## ordered Sn0.1875Si0.8125 [Cm, monoclinic], Va_Sn^{0} defect (site 1 of 3), Si-rich environment, 48 atoms per supercell
DFT (PBEsol) results
remark: doubtful
E_form: 2.5 eV

## Y3AgGa12 [P4/mmm, tetragonal], Va_Ga^{0} defect (site 1 of 5), 32-site supercell
r2SCAN+SOC results
average DOS within approximately ±0.4 eV of the Fermi level: 0.339 states/eV per atom

## BeHgZn3Te5 (100) [Imm2, orthorhombic], d_slab = 8.5 Å
HSE06 hybrid DFT results
calculated direct gap Eg,dir: 2.027 eV

## ScAuCuGa [F-43m], (110) surface, 8.9 Å film
DFT (PBEsol) results
E_vac − EF: 4.2 eV

## TiSi4C5 [I-4, tetragonal], Va_Ti^{0} defect, 40-site supercell
HSE06 hybrid DFT results
average outward displacement of the defect's nearest neighbors: 0.174 Å
largest host-atom relaxation distance: 0.174 Å

## ordered Ga1.5Al1.5BP4 [R3m, rhombohedral], Se_P defect (site 1 of 8), 1/24 substitution
r2SCAN+D3(BJ) results
remark: doubtful: the k-mesh, or the interpolation on it, may be too coarse
total magnetic moment per cell: 0.250 μ_B
largest local magnetic moment (spin contribution): 0.049 μ_B

## MoWO6 [P4mm], neutral F interstitial, 32-atom cell
SCAN results
total magnetic moment per cell: 1 μ_B
largest local magnetic moment (spin contribution): 0.664 μ_B

## PtGeSe [Pca21]
HSE06 hybrid DFT results
enthalpy of formation: -0.7 eV per atom